Relaxed structures from a DFT study of Hf on Y's site next to interstitial O in Y2O3 (Ia-3)

They can include metastable forms and reference structures, such as a clean host or a free molecule. Learned potentials proposed many of the starting structures, and made any amorphous part.

A periodic cell (HfO97Y63, charge -2, net moment 1 μB), relaxed in DD-r2SCAN (26.7% exact exchange):
161
Lattice="0 -10.5661 -10.5661 10.5661 0 10.5661 -10.5661 -10.5661 0" pbc="T T T"
O -4.136 -14.273 -9.286
O -1.588 -11.874 -9.227
O -6.542 -16.997 -8.983
Y -7.923 -18.478 -7.94
Y -4.948 -15.858 -7.923
Y -2.674 -13.218 -7.886
Y -0.303 -10.652 -7.803
O -6.56 -14.693 -6.894
O -4.062 -11.724 -6.861
O 1.259 -9.3 -6.937
O -6.455 -19.536 -6.569
O -4.135 -17.466 -6.561
O -1.29 -12.224 -6.475
O -8.959 -17.092 -6.449
O -3.723 -14.599 -6.423
O -1.601 -9.311 -6.415
Y -5.303 -13.207 -5.621
Y -0.001 -7.911 -5.64
Y 2.559 -10.282 -5.354
Y -2.64 -16.178 -5.289
Y -7.922 -15.511 -5.287
Y -2.663 -10.918 -5.267
Y -5.306 -18.512 -4.951
Y 0.066 -13.13 -4.982
O -3.696 -19.85 -4.141
O -6.895 -17.127 -4.129
O -1.602 -14.563 -4.136
O -3.696 -9.294 -4.117
O -1.16 -17.413 -4.043
O -6.417 -14.28 -4.023
O -4.139 -12.171 -4.003
O 1.649 -11.825 -4.014
O 1.134 -8.969 -4.027
O -1.16 -6.882 -4.018
O -4.031 -16.985 -3.713
O -9.281 -14.712 -3.696
O 1.278 -14.683 -3.689
O -1.261 -11.703 -3.663
O 3.993 -9.425 -3.7
Y -2.656 -18.456 -2.65
Y -0.344 -15.823 -2.664
Y -2.627 -13.208 -2.652
Y 2.65 -7.947 -2.652
Y -5.62 -15.868 -2.638
Y -7.892 -13.238 -2.644
Y 2.643 -13.22 -2.618
Y -4.937 -10.565 -2.634
Y 0.356 -10.571 -2.628
Y 5.602 -10.567 -2.638
Y -2.634 -7.928 -2.646
Y -0.32 -5.295 -2.638
O -1.24 -19.786 -1.682
O 1.271 -17.002 -1.615
O -4.008 -14.691 -1.601
O -6.52 -11.731 -1.607
O 3.978 -11.725 -1.589
O -1.266 -9.41 -1.597
O 1.281 -6.457 -1.605
O -1.153 -14.227 -1.267
O -4.122 -8.963 -1.265
O 6.467 -8.963 -1.279
O 4.128 -6.9 -1.268
O -1.604 -17.06 -1.165
O -6.842 -14.601 -1.155
O 3.702 -14.602 -1.15
O -9.248 -12.378 -1.169
O 1.15 -12.175 -1.234
O -1.608 -6.58 -1.154
O -1.017 -3.811 -1.16
O -3.677 -11.833 -1.147
O 6.734 -11.805 -1.11
O 1.603 -9.304 -1.15
Y -0.01 -18.475 -0.352
Y -5.283 -13.211 -0.33
Y 5.276 -13.214 -0.328
Y 0.007 -7.926 -0.348
Y 8.079 -10.323 -0.092
Y 2.644 -16.197 -0.013
Y -2.641 -15.497 0
Y -7.912 -10.946 -0.011
Y 2.64 -10.914 0.008
Y -2.638 -10.219 -0.002
Y 2.62 -5.585 0.003
Y -2.624 -4.948 0.005
Hf -0.156 -2.452 0.219
Y -5.283 -7.929 0.341
Y 5.312 -7.95 0.338
Y -0.003 -13.204 0.352
O 1.608 -14.575 1.148
O -1.607 -11.83 1.149
O -6.878 -9.302 1.148
O 1.499 -3.937 1.083
O 3.68 -9.297 1.156
O -3.674 -6.556 1.155
O 6.889 -6.55 1.159
O 1.165 -17.421 1.257
O -4.131 -14.246 1.274
O -6.477 -12.167 1.284
O 4.116 -12.169 1.284
O -1.151 -8.961 1.263
O 9.444 -8.99 1.261
O 1.154 -6.869 1.257
O 1.135 -1.192 1.434
O -1.235 -3.993 1.53
O -1.267 -14.692 1.601
O 1.262 -11.719 1.612
O -4.011 -9.414 1.599
O 6.558 -9.426 1.611
O 4.008 -6.429 1.597
Y 0.346 -15.846 2.636
Y -2.641 -13.207 2.642
Y 2.636 -13.202 2.647
Y -5.626 -10.576 2.644
Y -0.348 -10.563 2.642
Y 4.938 -10.555 2.643
Y 7.939 -7.967 2.616
Y -2.642 -7.923 2.641
Y 2.637 -7.917 2.639
Y 5.614 -5.28 2.649
Y 0.325 -5.24 2.587
Y 2.517 -2.569 2.691
O -1.285 -6.406 3.636
O -4.002 -11.729 3.667
O 1.262 -9.413 3.678
O 9.298 -6.43 3.682
O 3.996 -4.108 3.686
O 1.155 -14.246 4.008
O -1.145 -12.181 3.975
O 4.111 -8.961 4.026
O 6.443 -6.883 4.021
O 1.131 -3.764 4.017
O 3.65 -11.837 4.146
O -1.601 -9.285 4.114
O 1.6 -6.561 4.113
O 6.892 -4.015 4.128
O 3.756 -1.265 4.141
Y 0.005 -7.921 4.945
Y 5.302 -2.638 4.967
Y -2.651 -10.899 5.273
Y 2.604 -10.226 5.319
Y 7.933 -5.604 5.301
Y 2.641 -4.951 5.277
Y -0.001 -13.204 5.619
Y 5.277 -7.922 5.628
O 3.686 -6.554 6.449
O 1.599 -11.85 6.498
O 1.144 -8.957 6.549
O 8.988 -3.99 6.5
O 4.138 -3.69 6.565
O 6.481 -1.586 6.585
O -1.242 -11.683 6.734
O 4.012 -9.417 6.893
O 6.558 -6.44 6.888
Y 2.613 -7.952 7.922
Y 4.972 -5.272 7.933
Y 0.239 -10.688 8.069
Y 8.089 -2.474 8.093
O 6.613 -4.102 8.988
O 4.133 -6.893 9.294
O 1.589 -9.342 9.424
O 9.431 -1.237 9.446

A periodic cell (HfO97Y63, charge +1), relaxed in r2SCAN:
161
Lattice="0 -10.6089 -10.6089 10.6089 0 10.6089 -10.6089 -10.6089 0" pbc="T T T"
O -1.608 -11.881 -9.451
O -4.147 -14.305 -9.334
O -6.577 -17.067 -9.002
Y -7.943 -18.566 -7.956
Y -4.961 -15.911 -7.956
Y -2.654 -13.264 -7.963
Y -0.31 -10.639 -7.952
O -6.582 -14.75 -6.905
O -4.029 -11.749 -6.922
O 1.294 -9.452 -6.917
O -6.449 -19.615 -6.581
O -4.145 -17.513 -6.573
O -1.156 -12.233 -6.581
O -8.992 -17.179 -6.47
O -3.696 -14.63 -6.456
O -1.558 -9.37 -6.413
Y -5.312 -13.263 -5.648
Y 0.034 -7.951 -5.636
Y -2.659 -16.25 -5.3
Y -7.958 -15.564 -5.301
Y -2.651 -10.972 -5.296
Y 2.669 -10.278 -5.315
Y -5.305 -18.562 -4.96
Y 0.015 -13.267 -4.972
O 1.613 -11.89 -4.158
O -3.704 -9.334 -4.168
O -3.684 -19.924 -4.128
O -6.909 -17.177 -4.142
O -1.601 -14.632 -4.134
O -1.173 -17.516 -3.98
O -6.449 -14.305 -4.012
O -4.149 -12.217 -4.031
O 1.165 -9.013 -4.039
O -1.157 -6.911 -4.036
O -4.04 -17.056 -3.688
O 1.278 -14.766 -3.702
O -9.334 -14.749 -3.692
O -1.268 -11.776 -3.699
O 4.031 -9.449 -3.703
Y -0.345 -15.903 -2.661
Y 2.667 -13.268 -2.674
Y -2.659 -13.228 -2.685
Y -4.968 -10.59 -2.656
Y 0.35 -10.609 -2.663
Y 5.646 -10.629 -2.674
Y -2.651 -7.954 -2.666
Y 2.63 -7.954 -2.678
Y -0.351 -5.303 -2.655
Y -2.704 -18.531 -2.615
Y -5.646 -15.92 -2.635
Y -7.961 -13.259 -2.643
O -1.301 -19.995 -1.578
O 1.238 -17.067 -1.589
O -3.94 -14.776 -1.562
O -6.577 -11.763 -1.608
O 4.028 -11.775 -1.615
O -1.271 -9.45 -1.621
O 1.265 -6.461 -1.609
O -9.451 -12.208 -1.268
O 1.149 -12.241 -1.298
O -4.144 -8.992 -1.283
O 6.425 -9.04 -1.282
O 4.101 -6.928 -1.298
O -1.161 -3.695 -1.278
O 3.691 -14.641 -1.17
O -1.229 -14.301 -1.231
O -3.691 -11.873 -1.178
O 6.914 -11.887 -1.158
O 1.615 -9.344 -1.169
O -1.615 -6.581 -1.166
O -1.677 -17.034 -1.078
O -6.88 -14.644 -1.145
Y -5.292 -13.241 -0.357
Y -0.001 -7.957 -0.351
Y -0.028 -18.536 -0.305
Y 5.304 -13.268 -0.345
Hf -2.578 -15.423 -0.068
Y 2.653 -16.254 0.003
Y 2.636 -10.985 -0.011
Y -7.956 -10.946 0
Y -2.648 -10.253 -0.006
Y 7.943 -10.258 0.009
Y 2.641 -5.655 0.005
Y -2.654 -4.963 -0.002
Y 5.14 -8.086 0.265
Y -5.301 -7.951 0.342
Y -0.002 -2.657 0.342
Y 0.028 -13.229 0.351
O 6.563 -6.333 0.476
O 1.605 -14.637 1.164
O -4.004 -14.297 1.169
O -1.595 -11.868 1.154
O 3.621 -9.386 1.184
O -6.903 -9.338 1.159
O -3.697 -6.575 1.163
O 1.608 -4.036 1.153
O 1.16 -17.52 1.287
O -6.433 -12.234 1.268
O 4.142 -12.226 1.277
O -1.159 -8.991 1.272
O 9.443 -9.027 1.31
O 1.152 -6.912 1.278
O -1.272 -14.746 1.48
O 7.656 -6.245 1.466
O 1.269 -11.772 1.61
O -4.024 -9.445 1.604
O 6.54 -9.365 1.597
O 4.027 -6.518 1.609
O -1.275 -4.147 1.609
O 1.293 -1.172 1.609
Y 0.329 -15.926 2.644
Y -2.624 -13.243 2.646
Y -5.635 -10.608 2.646
Y 5.682 -5.311 2.58
Y 2.671 -2.666 2.638
Y 2.647 -13.268 2.66
Y -0.345 -10.591 2.657
Y 4.936 -10.617 2.67
Y 2.629 -7.958 2.678
Y -2.653 -7.948 2.653
Y 0.339 -5.305 2.655
Y 7.989 -8.079 2.779
O 4.075 -4.173 3.645
O -4.01 -11.778 3.678
O 1.257 -9.448 3.725
O -1.277 -6.456 3.72
O 9.343 -6.488 3.714
O 1.137 -14.312 4.025
O -1.149 -12.212 4.03
O 4.128 -9.011 4.039
O 6.432 -6.928 3.983
O 1.185 -3.698 4.024
O -1.615 -9.327 4.147
O 6.93 -4.042 4.085
O 3.714 -1.291 4.137
O 3.688 -11.884 4.153
O 1.595 -6.58 4.158
Y 5.325 -2.669 4.934
Y -0.015 -7.954 4.984
Y -2.648 -10.945 5.309
Y 2.638 -10.264 5.324
Y 7.954 -5.646 5.29
Y 2.669 -4.965 5.288
Y 5.283 -7.952 5.644
Y 0 -13.255 5.658
O 1.602 -11.878 6.487
O 3.68 -6.58 6.471
O 8.991 -4.028 6.451
O 1.143 -8.999 6.601
O 4.156 -3.703 6.555
O 6.469 -1.616 6.559
O -1.28 -11.757 6.925
O 4.016 -9.438 6.925
O 6.574 -6.462 6.887
Y 0.324 -10.593 7.98
Y 2.633 -7.951 7.972
Y 4.958 -5.31 7.953
Y 7.953 -2.656 7.957
O 6.576 -4.151 8.998
O 4.133 -6.911 9.336
O 1.576 -9.317 9.487

A periodic cell (HfO97Y63, charge -1), relaxed in r2SCAN:
161
Lattice="0 -10.6089 -10.6089 10.6089 0 10.6089 -10.6089 -10.6089 0" pbc="T T T"
O -1.598 -11.893 -9.453
O -4.149 -14.306 -9.343
O -6.572 -17.072 -9
Y -7.953 -18.562 -7.953
Y -4.958 -15.909 -7.961
Y -2.658 -13.253 -7.965
Y -0.336 -10.612 -7.957
O -6.572 -14.76 -6.896
O -4.029 -11.76 -6.93
O 1.284 -9.452 -6.919
O -6.461 -19.607 -6.579
O -4.15 -17.526 -6.606
O -1.159 -12.224 -6.589
O -3.693 -14.625 -6.484
O -8.951 -17.2 -6.419
O -1.577 -9.347 -6.439
Y -5.301 -13.275 -5.625
Y 0.009 -7.956 -5.643
Y -2.657 -16.232 -5.317
Y -7.907 -15.576 -5.254
Y -2.655 -10.946 -5.32
Y 2.651 -10.269 -5.308
Y -5.314 -18.545 -4.965
Y 0.005 -13.257 -4.971
O -1.595 -14.62 -4.166
O -3.725 -19.881 -4.122
O -4.147 -12.173 -4.052
O 1.616 -11.887 -4.145
O -3.697 -9.326 -4.146
O -1.226 -17.497 -4.005
O -6.843 -17.131 -3.993
O -6.39 -14.371 -3.977
O 1.138 -9.022 -4.038
O -1.16 -6.918 -4.02
O -4.146 -16.926 -3.822
O -9.326 -14.763 -3.687
O 1.281 -14.753 -3.705
O -1.267 -11.747 -3.725
O 4.006 -9.438 -3.705
Y -7.917 -13.305 -2.67
Y -2.654 -13.231 -2.685
Y -4.96 -10.601 -2.658
Y 5.633 -10.618 -2.661
Y -2.657 -7.957 -2.65
Y 2.601 -7.961 -2.66
Y -0.359 -5.303 -2.65
Y -0.336 -15.915 -2.65
Y 2.647 -13.264 -2.647
Y 0.337 -10.622 -2.649
Y -2.816 -18.401 -2.488
Hf -5.524 -16.082 -2.456
O -4.161 -14.589 -1.82
O -1.3 -20.027 -1.593
O 1.316 -17.067 -1.619
O -6.581 -11.789 -1.618
O 4.017 -11.776 -1.61
O -1.284 -9.455 -1.607
O 1.213 -6.473 -1.604
O -1.225 -14.311 -1.29
O -9.437 -12.238 -1.28
O 1.142 -12.236 -1.277
O -4.151 -8.997 -1.273
O 3.976 -6.914 -1.301
O -1.165 -3.695 -1.275
O -4.177 -17.055 -1.242
O -6.827 -14.762 -1.216
O 3.694 -14.644 -1.158
O -3.693 -11.858 -1.162
O 6.92 -11.927 -1.159
O 1.582 -9.344 -1.159
O 6.425 -9.157 -1.248
O -1.63 -6.581 -1.155
O -1.456 -17.167 -1.12
Y -5.3 -13.25 -0.382
Y 0.014 -18.578 -0.332
Y 5.3 -13.262 -0.348
Y -0.019 -7.963 -0.342
Y -2.793 -15.673 -0.121
Y 2.654 -16.259 0.004
Y -7.957 -10.963 -0.009
Y 2.651 -10.946 0.01
Y -2.657 -10.263 0.004
Y 7.953 -10.28 -0.004
Y 2.619 -5.668 -0.003
Y -2.657 -4.956 -0.002
Y -0.037 -13.296 0.34
Y -5.303 -7.955 0.348
Y 5.418 -7.823 0.252
Y 0 -2.653 0.34
O 3.689 -9.322 1.145
O 1.614 -4.023 1.144
O 1.609 -14.642 1.162
O -4.165 -14.318 1.225
O -1.614 -11.885 1.157
O -6.914 -9.336 1.154
O -3.693 -6.577 1.155
O 1.173 -17.52 1.293
O -6.465 -12.217 1.263
O 4.145 -12.216 1.274
O -1.164 -9.006 1.28
O 9.463 -9.013 1.292
O 1.15 -6.916 1.279
O 6.996 -6.551 1.349
O -1.274 -14.764 1.618
O 1.266 -11.779 1.612
O -4.033 -9.447 1.61
O 6.59 -9.42 1.606
O 4.044 -6.44 1.587
O -1.272 -4.15 1.606
O 1.28 -1.161 1.604
Y -2.648 -13.285 2.624
Y -5.649 -10.61 2.649
Y 4.965 -10.58 2.624
Y 2.673 -7.961 2.633
Y 2.662 -2.657 2.644
Y 0.339 -15.905 2.658
Y 2.653 -13.262 2.66
Y -0.345 -10.615 2.657
Y -2.653 -7.953 2.654
Y 7.967 -7.971 2.688
Y 0.345 -5.309 2.657
Y 5.666 -5.311 2.67
O -4.029 -11.76 3.695
O 1.269 -9.443 3.701
O -1.272 -6.462 3.693
O 9.36 -6.466 3.733
O 4.03 -4.138 3.704
O 1.177 -14.312 4.049
O -1.166 -12.216 4.035
O 4.144 -8.996 4.032
O 1.164 -3.693 4.02
O -1.611 -9.327 4.149
O 6.467 -6.915 4.083
O 6.917 -4.027 4.144
O 3.696 -1.273 4.138
O 3.7 -11.886 4.153
O 1.602 -6.578 4.154
Y -0.022 -7.947 4.988
Y 5.311 -2.648 4.954
Y -2.66 -10.923 5.318
Y 2.649 -10.266 5.301
Y 7.96 -5.652 5.312
Y 2.655 -4.958 5.303
Y 0.006 -13.26 5.649
Y 5.301 -7.954 5.659
O 1.623 -11.896 6.473
O 3.694 -6.577 6.466
O 9.006 -4.028 6.46
O 1.151 -9.002 6.585
O 4.152 -3.69 6.58
O 6.471 -1.602 6.568
O -1.276 -11.765 6.912
O 4.025 -9.455 6.914
O 6.579 -6.46 6.93
Y 0.325 -10.6 7.967
Y 2.653 -7.958 7.96
Y 4.956 -5.305 7.959
Y 7.951 -2.653 7.952
O 6.576 -4.153 8.994
O 4.155 -6.919 9.337
O 1.618 -9.349 9.442

A periodic cell (HfO97Y63, charge -2, net moment 1 μB), relaxed in r2SCAN:
161
Lattice="0 -10.6089 -10.6089 10.6089 0 10.6089 -10.6089 -10.6089 0" pbc="T T T"
O -4.155 -14.331 -9.321
O -1.596 -11.922 -9.266
O -6.571 -17.064 -9.019
Y -7.955 -18.553 -7.972
Y -4.969 -15.923 -7.955
Y -2.685 -13.272 -7.917
Y -0.306 -10.695 -7.836
O 1.266 -9.345 -6.964
O -6.589 -14.755 -6.922
O -4.076 -11.769 -6.889
O -6.478 -19.615 -6.597
O -4.154 -17.537 -6.59
O -8.996 -17.165 -6.473
O -1.289 -12.272 -6.503
O -3.738 -14.656 -6.446
O -1.608 -9.348 -6.441
Y -0.001 -7.944 -5.662
Y -5.325 -13.26 -5.643
Y 2.572 -10.322 -5.374
Y -2.651 -16.243 -5.311
Y -7.954 -15.576 -5.309
Y -2.674 -10.962 -5.288
Y -5.328 -18.586 -4.972
Y 0.065 -13.186 -5
O -3.711 -19.928 -4.159
O -1.609 -14.62 -4.155
O -1.163 -17.484 -4.057
O -6.924 -17.199 -4.147
O -3.71 -9.329 -4.136
O -6.441 -14.339 -4.037
O -4.158 -12.22 -4.018
O 1.654 -11.875 -4.037
O 1.138 -9.005 -4.042
O -1.163 -6.91 -4.032
O -4.046 -17.051 -3.729
O -9.316 -14.773 -3.711
O 1.285 -14.745 -3.703
O -1.268 -11.749 -3.678
O 4.008 -9.466 -3.714
Y -2.668 -18.53 -2.661
Y -0.345 -15.888 -2.674
Y -7.923 -13.292 -2.656
Y -2.638 -13.262 -2.662
Y -2.644 -7.96 -2.657
Y 2.661 -7.979 -2.662
Y -5.642 -15.933 -2.648
Y 2.654 -13.273 -2.629
Y -4.958 -10.608 -2.645
Y 0.357 -10.613 -2.639
Y 5.624 -10.61 -2.65
Y -0.32 -5.316 -2.649
O -1.246 -19.868 -1.691
O 1.277 -17.069 -1.622
O -4.023 -14.752 -1.607
O -6.549 -11.776 -1.615
O 3.992 -11.77 -1.597
O -1.273 -9.45 -1.605
O 1.289 -6.48 -1.611
O -1.155 -14.285 -1.275
O -4.141 -8.999 -1.273
O 6.492 -9 -1.284
O 4.148 -6.929 -1.275
O -1.611 -17.131 -1.168
O -6.87 -14.658 -1.158
O 3.716 -14.659 -1.153
O -9.288 -12.431 -1.175
O 1.153 -12.225 -1.242
O 1.609 -9.34 -1.153
O -1.614 -6.608 -1.157
O -1.018 -3.827 -1.166
O -3.692 -11.883 -1.15
O 6.76 -11.854 -1.113
Y -0.011 -18.55 -0.354
Y -5.305 -13.265 -0.33
Y 5.297 -13.268 -0.328
Y 0.007 -7.958 -0.349
Y 8.11 -10.362 -0.094
Y 2.655 -16.262 -0.013
Y -2.652 -15.561 0.001
Y -7.944 -10.99 -0.011
Y 2.651 -10.957 0.008
Y -2.648 -10.261 -0.003
Y 2.63 -5.605 0.005
Y -2.635 -4.968 0.005
Hf -0.159 -2.461 0.221
Y -5.305 -7.961 0.341
Y 5.334 -7.981 0.339
Y -0.003 -13.257 0.353
O 1.504 -3.954 1.084
O 1.614 -14.632 1.15
O -1.614 -11.88 1.151
O -6.907 -9.338 1.151
O 3.696 -9.332 1.158
O -3.689 -6.584 1.157
O 6.917 -6.579 1.162
O 1.168 -17.493 1.265
O -4.15 -14.303 1.282
O -6.502 -12.215 1.289
O 4.135 -12.218 1.291
O -1.154 -8.998 1.27
O 9.484 -9.026 1.267
O 1.157 -6.898 1.265
O 1.14 -1.197 1.44
O -1.242 -4.01 1.537
O -1.274 -14.754 1.607
O 1.269 -11.765 1.619
O -4.025 -9.454 1.605
O 6.587 -9.467 1.617
O 4.022 -6.453 1.604
Y 0.347 -15.911 2.647
Y 7.971 -7.999 2.625
Y 0.325 -5.261 2.597
Y -2.652 -13.26 2.653
Y 2.646 -13.255 2.658
Y -5.648 -10.619 2.654
Y -0.348 -10.606 2.652
Y 4.959 -10.597 2.654
Y -2.652 -7.955 2.652
Y 2.648 -7.949 2.65
Y 5.635 -5.301 2.661
Y 2.528 -2.583 2.699
O -4.017 -11.774 3.682
O 1.269 -9.453 3.693
O 9.334 -6.455 3.697
O -1.292 -6.429 3.65
O 4.012 -4.128 3.704
O 1.158 -14.304 4.022
O -1.147 -12.23 3.99
O 4.13 -8.997 4.04
O 6.468 -6.911 4.035
O 1.134 -3.778 4.032
O -1.607 -9.32 4.133
O 1.606 -6.589 4.133
O 6.921 -4.029 4.148
O 3.665 -11.887 4.165
O 3.77 -1.272 4.16
Y 0.006 -7.953 4.966
Y 5.323 -2.649 4.989
Y -2.663 -10.942 5.293
Y 2.614 -10.267 5.341
Y 7.966 -5.626 5.322
Y 2.653 -4.972 5.298
Y -0.002 -13.258 5.641
Y 5.299 -7.953 5.649
O 1.605 -11.898 6.523
O 3.701 -6.583 6.474
O 9.024 -4.004 6.525
O 1.146 -8.993 6.578
O 4.158 -3.705 6.595
O 6.506 -1.592 6.614
O -1.248 -11.728 6.76
O 4.026 -9.457 6.92
O 6.588 -6.462 6.915
Y 2.624 -7.985 7.953
Y 4.993 -5.293 7.967
Y 0.242 -10.732 8.101
Y 8.122 -2.484 8.126
O 6.643 -4.12 9.024
O 4.152 -6.921 9.329
O 1.595 -9.379 9.463
O 9.467 -1.242 9.482
